First-principles data

Compound, Space group, Theory, Result
niobium tungsten carbide Nb2WC2, "R3m, No. 160", optB88-vdW, electronic density of states near the Fermi level (within about 0.2 eV) 0.519 states/eV per atom
RuCu4, I4/mmm, HSE06, electronic density of states near the Fermi level (within about 0.2 eV) 0.427 states/eV per atom
ZrTiNbN3, P3m1, HSE12s, electronic density of states near the Fermi level (within about 0.2 eV) 0.318 states/eV per atom
Co-Pd-In compound CoPd2In2, "P3m1, No. 156", optPBE-vdW, electronic density of states near the Fermi level (within about 0.2 eV) 0.930 states/eV per atom; spin polarisation of the electronic states near the Fermi level -48.19 %; maximum local spin moment 1.255 μ_B